According to DFT (r2SCAN), CaPtZn11 (#12) has a nearest-neighbour Zn–Zn distance of 2.55 angstrom, a closest Pt–Zn contact distance of 2.57 angstrom and a closest Ca–Zn contact distance of 3.14 angstrom. At the r2SCAN+rVV10 level, Cs2HgZrSe4 (#70) shows a Cs 5p orbital occupancy per atom of 6.0, an occupied Cs 5p band center relative to the valence band maximum of -7.72 eV, a Hg 5d orbital occupancy per atom of 9.9, an occupied Hg 5d band center relative to the valence band maximum of -6.30 eV, a Zr 4d orbital occupancy per atom of 2.9 and a Se 4p orbital occupancy per atom of 4.8. At the r2SCAN+U+rVV10 level, CsLiMnCl4 (#11) shows an AFM ordering temperature (T_N) of 6.7 K, a magnetic ordering temperature in the mean-field approximation of 11 K, a Weiss temperature θ_W of -12 K, a spin-wave bandwidth of 1.1 meV, a speed of the fastest magnons of 0.59 km s⁻¹ and a lowest magnon propagation speed of 0.40 km s⁻¹. According to r2SCAN+rVV10, Mg2AuInSe4 (I-42m) has a mean Mg Bader volume of 6.8 Å3, a mean Au Bader volume of 28.1 Å3, a mean In Bader volume of 20.8 Å3 and a mean Se Bader volume of 37.4 Å3. According to DFT (r2SCAN), Y4HfCo5 (#123) has a volume of 18.6 Å^3/atom. At the r2SCAN+rVV10 level, RbNa2SbBr6 (#146) shows a calculated lowest direct energy gap with spin–orbit effects of 3.16 eV. At the r2SCAN+rVV10 level, RbPuSnBr6 (#1) shows a calculated band gap E_g of 1.05 eV. According to DFT (r2SCAN), Cu4CrS4 (#121) has a shear modulus of 32.3 GPa, a modulus of elasticity in tension of 85.6 GPa, a lateral contraction ratio ν of 0.33, a crystallographic density D_x of 4.76 g/cm^3, a hydrostatic bulk modulus of 81.5 GPa and an elastic anisotropy index Aᵁ of 0.46. According to DFT (r2SCAN), Zr4CNS2 (#164) has a single-crystal elastic constant C11 of 290 GPa, a single-crystal elastic constant C12 of 109 GPa, a single-crystal elastic constant C13 of 113 GPa, a single-crystal elastic constant C33 of 323 GPa, a single-crystal elastic constant C44 of 131 GPa and a single-crystal elastic constant C14 of -2.9 GPa. At the DFT (r2SCAN) level, PtCrRhO6 (#163) shows an avg. Bader charge (Pt) of 1.72 e, an avg. Bader charge (Cr) of 2.01 e, an avg. Bader charge (Rh) of 1.69 e and an avg. Bader charge (O) of -0.90 e. At the r2SCAN+U level, MgCrP4O12 (#15) shows a compression modulus of 68 GPa. According to DFT (r2SCAN), Sr5Ge3 (#140) has a formation energy of -0.66 eV atom⁻¹. According to r2SCAN+rVV10, Ag2CuSbSe4 (I-42m) has an avg. Bader charge (Ag) of 0.32 e, an avg. Bader charge (Cu) of 0.46 e, an avg. Bader charge (Sb) of 1.11 e and an avg. Bader charge (Se) of -0.55 e. At the r2SCAN+rVV10 shifted to the HSE06 gap level, Mn3Sb4(N2H4)2(OH)2S8 (P-1) shows a refractive index at 589 nm in a direction 20° from the a axis of 2.47, a refractive index n for 589 nm light polarised nearly perpendicular to (010) of 2.79 and a refractive index (589 nm, 20° from c) of 2.81. According to DFT (r2SCAN), Sr2AuO2F (#166) has a formation energy of -2.55 eV atom⁻¹. At the DFT (r2SCAN) level, K3HgF7 (#8) shows a K 3p orbital occupancy per atom of 6.0, an occupied K 3p band center relative to the valence band maximum of -10.22 eV, a Hg 5d orbital occupancy per atom of 9.3, an occupied Hg 5d band center relative to the valence band maximum of -5.56 eV, a F 2p orbital occupancy per atom of 5.6 and an occupied F 2p band center relative to the valence band maximum of -1.86 eV.